First-principles data

formula, space group, system, method, remark, result
cubic nickel monoaluminide, "Pm-3m, No. 221", "randomly distributed C interstitials, 6.1 per 100 lattice sites, begun on the site that a DFT search chose", DFT-PBEsol, "the interstitials may not be on their most stable site; many interstitials left their starting site; a cell changed shape, which a film might not allow; not fully relaxed", "root-mean-square displacement of the atoms from their lattice sites 0.25 Å; largest principal strain against the perfect crystal at equal volume (in any cell, uncertain by up to 2 points) 3.3 %; mean number of Al neighbors of an interstitial 2.6; mean number of Ni neighbors of an interstitial 3.6"
interstitial O in amorphous In-Ga-Zn oxide (In:Ga:Zn = 2:1:1), -, "at a site where it rests at charge 0 as a peroxide ion, with O bonded to Zn at 2.06 Å, In at 2.18 Å, In at 2.40 Å, and O bonded to In at 2.16 Å, In at 2.19 Å, Zn at 2.28 Å", DFT-HSE06, "a learned potential made the glass; not checked against measurements, and a related check on crystals missed; a single hole may be bound too weakly; one site in one model", effective correlation energy U -0.61 eV
clean (110) surface of W, -, "reaction MoO2Cl2 → MoOCl2* + O* (dissociative adsorption), 1.13 nm² cell", r²SCAN+rVV10, this method missed its lab check on barriers; a barrierless path may exist; a higher saddle may lie on the way; a lower path may exist; a structure isn't fully relaxed; the saddle covers only a later part of the step, activation barrier (from the start of the path) 0.02 eV; transition-state energy (relative to the separated reactants) -5.29 eV; reverse barrier 0.14 eV
O vacancy near the interface of nitrided SiO2 on Si(001), -, "0.2 Å into the amorphous SiO2 from interface 1, total charge 0, reaction: Si-Si + H2 → Si-H + H-Si", RPBE + transition-state theory with a kT/h prefactor, one path at one site in one model; an end point may not be fully relaxed; not checked against measurements, log10 of the zero-point-corrected forward rate per second (at 125 °C) -3.0; log10 of the zero-point-corrected forward rate per second (at 400 °C) 3.7; log10 of the zero-point-corrected reverse rate per second (at 125 °C) -4.7; log10 of the zero-point-corrected reverse rate per second (at 400 °C) 2.7
Ta2AlC, P63/mmc, "Cu migration by the vacancy mechanism, on Al's site, paired with a vacancy of Al", optB86b-vdW on r²SCAN geometries, not checked against measurements, solute-vacancy binding energy (positive if they attract) -0.13 eV
the aqueous cleavage of the Hf-N bond of Hf(OH)3-NH2 (a cluster model of the oxidised surface of a nitride of Hf) by HF2⁻, -, "3 further explicit waters, etchant at 1 mol/L, a path on which the metal first binds the new group", LC-ωPBE-D3(BJ)/SMD//B3LYP-D4, "this method missed its lab check; the metal has fewer neighbors than in many solids, so may react far more easily than its film; the metal may hold too few waters; ωB97M-V's barriers on metals are below measured ones", "Gibbs energy barrier at 25 °C (largest rise from the reactants or any minimum reached first) 56.0 kJ/mol; log10 of the Eyring rate per bond in s⁻¹ (25 °C, 1 mol/L of etchant) 3.0"
cubic OsAl, "Pm-3m, No. 221", "B hopping between interstitial positions, at the highest saddle for diffusion in three dimensions, B next to 4 Os and 1 Al", DFT-r2SCAN, "rough, from a coarse k-mesh", relaxation volume 11.2 Å³
a-InGaZnO (In:Ga:Zn = 1:2:1), -, "Zn atom (bonded to 4 O and 1 H; to 5 O without the defect; 1.92 Å from the defect) at an O vacancy holding one H (charge -1; as H on metal; the missing O was bonded to 1 In and 2 Ga; nearest metals In at 1.6 Å, Ga at 1.7 Å, Ga at 2.0 Å, Zn at 3.4 Å and In at 3.8 Å)", LAK on r²SCAN geometries, "such values missed their lab check; a learned potential made the glass; metals trap two of the electrons, and in HSE06 such forms are almost never as stable as charge +1", quadrupole coupling C_Q of ⁶⁷Zn 30.3 MHz
amorphous In-Zn-O with In:Zn = 1:1, -, "In atom (bonded to 4 O; to 5 O without the defect; 2.29 Å from the defect) at an O vacancy (charge 0; the missing O was bonded to 4 In; nearest metals In at 1.7 Å, In at 2.2 Å, In at 2.3 Å, In at 2.6 Å and Zn at 3.1 Å)", DFT-r2SCAN, not checked against measurements; a learned potential made the glass; includes a lasting rearrangement of the glass; with the core hole its sign may differ, initial-state In 1s binding-energy shift (relative to its element's mean in the defect-free film) 0.56 eV; initial-state In 1s binding-energy shift (relative to the same atom without the defect) 0.22 eV
diamond cubic elemental silicon, "Fd-3m, No. 227", "Hf interstitial defect (Hf_i), net spin 3 μB at charge +1 and 2 μB at charge 0", DD-r²SCAN, the spin is unsure; such values missed their lab check, "relaxation energy (charge +1, from the geometry of charge 0) 0.06 eV; Huang Rhys factor (charge +1, from the geometry of charge 0) 2.0; effective phonon energy (charge +1, along the +1/0 configuration coordinate) 28 meV; relaxation energy (charge 0, from the geometry of charge +1) 0.05 eV; Huang Rhys factor (charge 0, from the geometry of charge +1) 1.9; effective phonon energy (charge 0, along the +1/0 configuration coordinate) 28 meV"
monoclinic (P21/c) Hf0.5Zr0.5O2 with N on 3.12% of the anion sites and compensating vacancies on 1.56% of the O sites, -, "clamped to the polar phase's (001) plane at 0% biaxial strain, in its own lowest orientation, one quasi-random Hf16Zr16O61N2 cell", DFT (LDA), not checked against measurements, "mean static permittivity (at fixed strain) 18.4; static permittivity normal to the film (at fixed strain, with its long axis along the film's normal and its twofold axis in the film's plane) 15.7; mean optical permittivity 5.24; lowest principal static permittivity (at fixed strain) 15.5; middle principal static permittivity (at fixed strain) 19.5; highest principal static permittivity (at fixed strain) 20.1"
monoclinic HfO2, P21/c, "F on O's site next to Ti on Hf's site, in its lowest form at each charge", DFT-r2SCAN, not checked against measurements, transition level above valence band (0/-1) 4.11 eV; pressure coefficient of the transition level's height above the valence band (0/-1) 31 meV/GPa; pressure coefficient of the transition level's depth below the conduction band (0/-1) -26 meV/GPa
interstitial H near the interface of amorphous Al2O3 on amorphous InGa3Zn2O8, -, "1.5 Å into the amorphous InGa3Zn2O8 from interface 2, bonded to 1 O at charge +1, bonded to 1 Al + 1 Zn at charge -1", TASK, one site in one model; one charge is only metastable; the glass itself may hold the carrier; the same calculation in HSE06 missed its lab check, transition level above valence band of amorphous InGa3Zn2O8 (+1/-1) 2.82 eV
amorphous InGaZnO4 of low density (4.75 g/cm³), -, "O atom (bonded to 2 Ga and 1 Zn; 2.82 Å from the defect) at an O vacancy (charge 0; the missing O was bonded to 1 In and 2 Zn; nearest metals In at 2.0 Å, Zn at 2.2 Å, Zn at 2.6 Å, Ga at 3.1 Å and Ga at 3.3 Å)", DFT-r2SCAN, such values missed their lab check; a learned potential made the glass; includes a lasting rearrangement of the glass, quadrupole coupling C_Q of ¹⁷O 4.45 MHz; field-gradient asymmetry η 0.31
monoclinic ZrO2, P21/c, Ru on Zr's site, DFT-r2SCAN, -, Bader charge of the Ru atom (defect charge -2) 1.21 e; Bader charge of the Ru atom (defect charge -4) 0.49 e
monolayer HfS2 on a polar monolayer of CuInP2S6, -, "√3×√3 on 1×1 cells, rotated by 30°, the polar layer strained to fit, the polar layer's dipole away from HfS2, which lies on its side without the Cu", rev-vdW-DF2, not checked against measurements, valence band offset (HfS2's edge minus the polar layer's) 0.062 eV; valence band edge of HfS2 relative to the vacuum below the polar layer -6.068 eV; conduction band offset (HfS2's edge minus the polar layer's) -0.141 eV; conduction band edge of HfS2 relative to the vacuum below the polar layer -4.894 eV